Computed values

[LAK on r2SCAN geometries] amorphous In-Ga-Zn oxide (In:Ga:Zn = 2:1:3), O atom (bonded to 1 Ga and 3 Zn; 2.77 Å from the defect) at interstitial H (charge -1; as H on metal; nearest metals In at 1.8 Å, Ga at 1.9 Å, Zn at 2.5 Å, Zn at 3.2 Å and In at 3.3 Å) (remark: such values missed their lab check; a learned potential made the glass; usually not the lowest form at this charge; includes a lasting rearrangement of the glass): NQCC C_Q for ¹⁷O = 2.55 MHz
[r2SCAN meta-GGA] a-In–Ga–Zn–O with cation ratio In:Ga:Zn = 10:1:1, O atom (bonded to 3 In; 3.23 Å from the defect) at an O vacancy holding one H (charge -1; as H on metal; the missing O was bonded to 4 In; nearest metals In at 1.7 Å, In at 1.9 Å, In at 2.6 Å, In at 2.6 Å and In at 4.0 Å) (remark: such values missed their lab check; a learned potential made the glass; it may ionize in a larger cell; metals trap two of the electrons, and in HSE06 such forms are almost never as stable as charge +1): NQCC C_Q for ¹⁷O = 5.47 MHz, asymmetry ηQ of the quadrupole coupling tensor = 0.36
[LAK on r2SCAN geometries] a-In–Ga–Zn–O with cation ratio In:Ga:Zn = 2:1:2, O atom (bonded to 3 In and 1 Zn; 2.88 Å from the defect) at an O vacancy holding one H (charge -1; as H on metal; the missing O was bonded to 3 In and 1 Ga; nearest metals Ga at 1.8 Å, In at 2.2 Å, In at 2.4 Å, In at 2.5 Å and Ga at 3.4 Å) (remark: such values missed their lab check; a learned potential made the glass; it may ionize in a larger cell; metals trap two of the electrons, and in HSE06 such forms are almost never as stable as charge +1): NQCC C_Q for ¹⁷O = 3.07 MHz
[HSE06 on r2SCAN geometries] amorphous form of In₂O₃, O atom (bonded to 3 In at 2.03 to 2.09 Å), quenched, defect-free, sample ID 7 (remark: such values missed their lab check; a learned potential made the glass; the sign means little, as η is near 1): NQCC C_Q for ¹⁷O = 4.82 MHz
[r2SCAN meta-GGA] indium gallium oxide (amorphous, 2 In per 1 Ga), O atom (bonded to 3 In; 3.93 Å from the defect) at interstitial H (charge -1; as H on metal; nearest metals In at 1.8 Å, In at 2.0 Å, In at 2.1 Å, Ga at 3.2 Å and In at 3.5 Å) (remark: such values missed their lab check; a learned potential made the glass; usually not the lowest form at this charge): NQCC C_Q for ¹⁷O = 5.26 MHz, asymmetry ηQ of the quadrupole coupling tensor = 0.66
[r2SCAN meta-GGA] a-In–Ga–Zn–O with cation ratio In:Ga:Zn = 3:1:2, O atom (bonded to 2 In and 1 Ga; 2.61 Å from the defect) at an O vacancy (charge 0; the missing O was bonded to 3 In and 1 Ga; nearest metals In at 1.9 Å, In at 2.1 Å, In at 2.3 Å, Ga at 2.9 Å and Zn at 3.3 Å) (remark: such values missed their lab check; a learned potential made the glass): NQCC C_Q for ¹⁷O = 4.41 MHz, asymmetry ηQ of the quadrupole coupling tensor = 0.72
[LAK on r2SCAN geometries] gallium zinc oxide (amorphous, 1 Ga per 2 Zn), O atom (bonded to 1 Ga and 3 Zn; 3.21 Å from the defect) at interstitial H (charge +1; as a hydroxyl; nearest metals Zn at 2.2 Å, Ga at 2.5 Å, Zn at 2.5 Å, Zn at 2.9 Å and Ga at 3.0 Å) (remark: such values missed their lab check; a learned potential made the glass): NQCC C_Q for ¹⁷O = -3.26 MHz
[LAK on r2SCAN geometries] a-In–Ga–Zn–O with cation ratio In:Ga:Zn = 1:3:2, O atom (bonded to 1 In and 2 Ga; 2.52 Å from the defect) at interstitial H (charge -1; as H on metal; nearest metals Zn at 1.8 Å, In at 2.0 Å, Zn at 2.6 Å, Ga at 2.8 Å and Ga at 2.9 Å) (remark: such values missed their lab check; a learned potential made the glass; usually not the lowest form at this charge): NQCC C_Q for ¹⁷O = 4.50 MHz
[r2SCAN meta-GGA] indium gallium oxide (amorphous, 3 In per 1 Ga), O atom (bonded to 2 In and 1 Ga at 1.85 to 2.07 Å), quenched, defect-free, sample ID 8 (remark: such values missed their lab check; a learned potential made the glass): NQCC C_Q for ¹⁷O = 4.13 MHz, asymmetry ηQ of the quadrupole coupling tensor = 0.14
[HSE06 on r2SCAN geometries] indium gallium oxide (amorphous, 1 In per 5 Ga), O atom (bonded to 3 Ga at 1.85 to 1.93 Å) (the higher in coupling of 2 such), quenched, defect-free, sample ID 3 (remark: such values missed their lab check; a learned potential made the glass): NQCC C_Q for ¹⁷O = 6.90 MHz
[LAK on r2SCAN geometries] a-In–Ga–Zn–O with cation ratio In:Ga:Zn = 3:2:1, O atom (neighbours In at 2.13 Å (which has 5 O), In at 2.29 Å (5 O), In at 2.32 Å (6 O), In at 2.33 Å (5 O); 2.4 Å from the defect) at an O vacancy (charge 0; the missing O was bonded to 3 In; nearest metals In at 1.9 Å, In at 1.9 Å, In at 2.5 Å, In at 3.0 Å and Ga at 3.4 Å) (remark: such values missed their lab check; a learned potential made the glass): NQCC C_Q for ¹⁷O = -2.30 MHz, asymmetry ηQ of the quadrupole coupling tensor = 0.54
[HSE06 on r2SCAN geometries] amorphous Ga2O3, O atom (bonded to 3 Ga; 2.93 Å from the defect) at an O vacancy (charge 0; the missing O was bonded to 3 Ga; nearest metals Ga at 1.4 Å, Ga at 1.6 Å, Ga at 2.3 Å, Ga at 3.1 Å and Ga at 3.6 Å) (remark: such values missed their lab check; a learned potential made the glass): NQCC C_Q for ¹⁷O = 6.54 MHz
[LAK on r2SCAN geometries] amorphous InGaZnO4 (cooled at 3 K/ps), O atom (bonded to 1 In, 1 Ga and 1 Zn; 2.58 Å from the defect) at interstitial H (charge -1; as a hydroxyl; nearest metals Ga at 2.3 Å, Zn at 2.4 Å, Zn at 2.5 Å, Zn at 2.6 Å and In at 2.6 Å) (remark: such values missed their lab check; a learned potential made the glass; it may ionize in a larger cell; metals trap two of the electrons, and in HSE06 such forms are almost never as stable as charge +1): NQCC C_Q for ¹⁷O = 4.80 MHz
[r2SCAN meta-GGA] indium zinc oxide (amorphous, 1 In per 2 Zn), O atom (bonded to 2 In and 2 Zn at 1.99 to 2.34 Å), quenched, defect-free, sample ID 7 (remark: such values missed their lab check; a learned potential made the glass): NQCC C_Q for ¹⁷O = 3.60 MHz, asymmetry ηQ of the quadrupole coupling tensor = 0.16
[r2SCAN meta-GGA] indium zinc oxide (amorphous, 1 In per 3 Zn), O atom (neighbours Zn at 1.97 Å (which has 4 O), Zn at 2.11 Å (4 O), In at 2.18 Å (5 O), In at 2.26 Å (6 O); 2.54 Å from the defect) at interstitial H (charge -1; as H on metal; nearest metals Zn at 1.6 Å, In at 1.9 Å, Zn at 2.4 Å, Zn at 3.1 Å and Zn at 3.4 Å) (remark: such values missed their lab check; a learned potential made the glass; usually not the lowest form at this charge; the sign means little, as η is near 1): NQCC C_Q for ¹⁷O = -1.85 MHz, asymmetry ηQ of the quadrupole coupling tensor = 0.95
[HSE06 on r2SCAN geometries] indium gallium oxide (amorphous, 1 In per 2 Ga), O atom (bonded to 1 In and 2 Ga; 2.81 Å from the defect) at an O vacancy with one H 2.3 Å away (charge -1; as H on metal; the missing O was bonded to 1 In and 3 Ga; the metals nearest to the vacant site are Ga at 1.6 Å, Ga at 1.7 Å, Ga at 2.3 Å, In at 2.7 Å and Ga at 3.3 Å) (remark: such values missed their lab check; a learned potential made the glass; metals trap two of the electrons, and in HSE06 such forms are almost never as stable as charge +1): NQCC C_Q for ¹⁷O = 5.83 MHz
[HSE06 on r2SCAN geometries] amorphous In-Zn oxide (In:Zn = 1:1), O atom (bonded to 2 In and 2 Zn at 1.94 to 2.21 Å), defect-free, quenched sample 6 (remark: such values missed their lab check; a learned potential made the glass): NQCC C_Q for ¹⁷O = -1.60 MHz
[HSE06 on r2SCAN geometries] amorphous In-Ga-Zn oxide (In:Ga:Zn = 1:4:1), O atom (bonded to 2 In and 2 Ga at 1.87 to 2.21 Å), defect-free, quenched sample 7 (remark: such values missed their lab check; a learned potential made the glass): NQCC C_Q for ¹⁷O = -2.91 MHz
[HSE06 on r2SCAN geometries] amorphous In-Zn oxide (In:Zn = 5:1), O atom (bonded to 3 In and 1 Zn at 2.02 to 2.29 Å), defect-free, quenched sample 4 (remark: such values missed their lab check; a learned potential made the glass): NQCC C_Q for ¹⁷O = 0.92 MHz
[HSE06 on r2SCAN geometries] a-In–Ga–Zn–O with cation ratio In:Ga:Zn = 5:1:6, O atom (bonded to 2 In and 1 Ga; 2.94 Å from the defect) at an O vacancy (charge +2; the missing O was bonded to 3 In; nearest metals In at 2.1 Å, In at 2.3 Å, In at 2.4 Å, In at 3.0 Å and In at 3.2 Å) (remark: such values missed their lab check; a learned potential made the glass): NQCC C_Q for ¹⁷O = 5.14 MHz
[r2SCAN meta-GGA] amorphous In-Ga-Zn oxide (In:Ga:Zn = 2:1:1), O atom (bonded to 2 In, 1 Ga and 1 Zn at 1.91 to 2.21 Å), defect-free, quenched sample 8 (remark: such values missed their lab check; a learned potential made the glass; the sign means little, as η is near 1): NQCC C_Q for ¹⁷O = -2.92 MHz, asymmetry ηQ of the quadrupole coupling tensor = 0.97
[r2SCAN meta-GGA] indium zinc oxide (amorphous, 1 In per 5 Zn), O atom (bonded to 4 Zn; 2.88 Å from the defect) at two interstitial H from a split H2 (charge 0; as one H on metal and a hydroxyl; the metals nearest to either H are Zn at 1.6 Å, Zn at 2.4 Å, Zn at 2.5 Å, In at 2.6 Å and In at 2.7 Å) (remark: such values missed their lab check; a learned potential made the glass; includes a lasting rearrangement of the glass): NQCC C_Q for ¹⁷O = -1.51 MHz, asymmetry ηQ of the quadrupole coupling tensor = 0.37
[HSE06 on r2SCAN geometries] gallium zinc oxide (amorphous, 2 Ga per 1 Zn), O atom (bonded to 2 Ga and 1 Zn; 3.92 Å from the defect) at an O vacancy holding two H (charge 0; as two H on metals; the missing O was bonded to 2 Ga and 1 Zn; nearest metals Ga at 1.7 Å, Ga at 1.9 Å, Zn at 2.0 Å, Zn at 3.0 Å and Ga at 3.1 Å) (remark: such values missed their lab check; a learned potential made the glass): NQCC C_Q for ¹⁷O = 3.34 MHz
[r2SCAN meta-GGA] a-In–Ga–Zn–O with cation ratio In:Ga:Zn = 3:1:1, O atom (bonded to 3 In at 2.05 to 2.22 Å), quenched, defect-free, sample ID 7 (remark: such values missed their lab check; a learned potential made the glass): NQCC C_Q for ¹⁷O = 6.08 MHz, asymmetry ηQ of the quadrupole coupling tensor = 0.23